Simulation summary

[MACE-MPA-0 (machine-learned potential)] HfO2 (Pca21): bulk modulus K = 208 GPa [experimental value: HfO2 (PbCl2 type, Pnma): bulk modulus 340 GPa]
[PET-OMat-S (machine-learned potential)] Co3Ta (Pm-3m, no. 221), using the FeCo3 cell parameters: bulk modulus K = 351 GPa
[MACE-MPA-0 (machine-learned potential)] WAgO3 (Pm-3m, no. 221): bulk modulus K = 172 GPa
[PET-OMat-S (machine-learned potential)] HgGeSeTe (P4/mmm, no. 123): bulk modulus K = 53 GPa
[MACE-MPA-0 (machine-learned potential)] Co2NiCu (R3m): bulk modulus K = 179 GPa
[DFT (PBEsol)] CdCaLi4Si2 (R-3m, no. 166): bulk modulus K = 44 GPa
[r²SCAN+rVV10] H2NiO2 (P-3m1, no. 164): bulk modulus K = 74 GPa [experimental value: bulk modulus 88 GPa]
[PET-MAD-S 1.6 (machine-learned potential)] Sr2PH (P4/mmm, no. 123), using the Sr2AsH cell parameters: bulk modulus K = 34 GPa
[MACE-MPA-0 (machine-learned potential)] NiRuPd2Ge2 (P-6m2, no. 187): bulk modulus K = 167 GPa
[MACE-MPA-0+D3(BJ) (machine-learned potential)] AgCuCl2 (P4/mmm, no. 123): bulk modulus K = 55 GPa
[SevenNet-l3i5 (machine-learned potential)] Pb2RuLi (Fm-3m, no. 225): bulk modulus K = 89 GPa
[PET-OMat-S (machine-learned potential)] Pb4CGe3 (Amm2, no. 38): bulk modulus K = 42 GPa